Calculated properties

crystal, symmetry, system, theory, remark, result
Ti2Ni2AlBi, I-42d, "Sn on Bi's site, in the growth that favours it most", r2SCAN with HSE06 band edges, -, formation energy with Fermi level at valence band top (charge 0) 0.62 eV; formation energy with Fermi level at valence band top (charge -1) 0.64 eV
ordered Sn0.5Ge0.5O2, "Cmmm, no. 65", "O_i center, Δμ at the growth limit of lowest defect ΔH_f", r2SCAN with HSE06 band edges, further charges may be stable, formation energy with Fermi level at valence band top (charge 0) 3.38 eV; formation energy with Fermi level at valence band top (charge -1) 6.85 eV; formation energy with Fermi level at valence band top (charge -2) 10.06 eV
CSi, -, "migration of the Mo interstitial, 3C, neutral", DFT-r2SCAN, this method missed its lab check, migration barrier (in all three dimensions) 2.35 eV
BCaN3Sr2, "P4/mmm, no. 123", "Ca_Sr center, Δμ at the growth limit of lowest defect ΔH_f", r2SCAN with HSE06 band edges, -, formation energy with Fermi level in mid gap 0.00 eV
orthorhombic Ge5Y3, -, "neutral v_Y center, 16b lattice site, (x, y, z) = (0.01, 0.17, 0.51), Y-rich chemical potential limit", DFT-r2SCAN, -, unrelaxed formation energy 3.83 eV
lithium niobate-type GeO3Zn, -, -, DFT-r2SCAN, -, nearest neighbours (Ge–O) 1.87 Å; nearest neighbours (Zn–O) 1.97 Å
Ni3Al7, Im-3m, "(100) surface, ending in 2 Al over NiAl4", DFT-r2SCAN, -, work function 4.2 eV
CoW2Cl10, Cc, -, r2SCAN+U+rVV10, -, magnetisation 0.037 T
BiF3, "P-3c1, no. 165", "(10-10) facet, F termination above BiF, F, F and BiF", DFT-r2SCAN, -, outer atoms move out from slab middle (F) 0.38 Å
Nb3NiS6, "P6322, no. 182", "(0001) facet, 3 S termination above 3 Nb", DFT-r2SCAN, -, work function 6.2 eV
B6MnO18Sr6Y, "P-1, no. 2", -, r2SCAN+U, -, magnetic moment 0.1 μB/atom
Au2O3, "Fdd2, no. 43", "(010) facet, O termination above Au", DFT-r2SCAN, -, surface energy 1.4 J/m2
AgNb3O8, "Ibam, no. 72", "Ti_Nb center, 8j, frac. coords. 0.24 0.23 0", r2SCAN with HSE06 band edges, -, unpaired electrons (charge +1) 0.00; unpaired electrons (charge 0) 1; unpaired electrons (charge -1) 0.00
MnO8Sb2Ti, "Cmmm, no. 65", "(010) facet, 2 O termination above MnTiSb2O4, from the bulk band edges", DFT-HSE06, -, ionization potential 7.0 eV
xenotime O4PY, -, "Ho_Y center, Δμ at the growth limit of lowest defect ΔH_f", r2SCAN with HSE06 band edges, -, formation energy with Fermi level in mid gap 0.13 eV
HfO2, "P21/c, no. 14", "migration of the Be interstitial, monoclinic, +2 charge state", DFT-r2SCAN, -, migration barrier (along [0 0 1]) 0.59 eV; upper bound on the migration barrier (within the (1 0 0) plane) 0.68 eV; upper bound on the migration barrier (in all three dimensions) 3.01 eV
BiS3Sb, "Pnma, no. 62", "(103) facet, S termination above S, S, BiSb (out of BiSbS) and BiSbS, from the bulk band edges", DFT-HSE06, -, ionization potential 5.8 eV
Ag5Ba2S6Y, "C2/m, no. 12", "(10-1) facet, Ag termination above Ag", DFT-r2SCAN, -, outer atoms move out from slab middle (Ag) -0.35 Å
F4ORe, "C2/c, no. 15", "(100) facet, 2 F termination above OF, from the bulk band edges", DFT-HSE06, -, ionization potential 8.3 eV
hexagonal MnPtGa, P63/mmc, dilute Si solute, DFT-r2SCAN, it replaces Ga, heat of solution at saturation 0.00 eV; change of volume -2.4 Å³ per solute atom
Tb4PtGa12, Im-3m, "(110) surface, ending in 2 Ga over Tb2Ga2", DFT-r2SCAN, -, work function 4.0 eV
O9P2Se2, "Cc, no. 9", "(010) facet, O (out of SeO2) termination above SeO (out of SeO2) and PO, from the bulk band edges", DFT-HSE06, -, ionization potential 9.4 eV
Ga5O12Y3 garnet, -, "neutral v_Y center, yttrium chemical potential at its upper limit", DFT-r2SCAN, -, formation energy 15.2 eV
Cu2ZnGeSe2S2, Pmn21, "Cr on Zn's site, in the growth that favours it most", r2SCAN with HSE06 band edges, further charges may be stable, formation energy with Fermi level at valence band top (charge +2) 1.17 eV; formation energy with Fermi level at valence band top (charge +1) 0.57 eV; formation energy with Fermi level at valence band top (charge 0) 1.17 eV; formation energy with Fermi level at valence band top (charge -1) 2.42 eV; formation energy with Fermi level at valence band top (charge -2) 4.53 eV